Calculated properties

| Formula | System | Functional | Remark | Isotropic ⁶⁹Ga hyperfine coupling [MHz] | Principal ⁶⁹Ga hyperfine value (smallest in size) [MHz] | Principal ⁶⁹Ga hyperfine value (middle in size) [MHz] | Principal ⁶⁹Ga hyperfine value (largest in size) [MHz] |
|---|---|---|---|---|---|---|---|
| low-density amorphous structure of InGaZnO$_{4}$ at 4.75 grams per cubic centimetre | Ga atom (neighbours O at 1.85, 1.88, 1.90 and 1.92 Å; H at 1.91 Å; nearest metal Ga at 3.02 Å; 1.91 Å from the defect) at an O vacancy with one H 4.1 Å away (charge 0; as H on metal; the missing O was bonded to 1 In and 2 Ga; the metals nearest to the vacant site are In at 1.7 Å, Ga at 2.3 Å, Zn at 2.3 Å, Zn at 3.8 Å and Ga at 3.8 Å) | r2SCAN | not checked against measurements; a learned potential made the glass; this method's Ga and In couplings were 30 to 70% too small in two measured radicals; the isotropic part lacks core polarization; this form is never the stable one in HSE06 | 65.1 | 61.4 | 61.7 | 72.1 |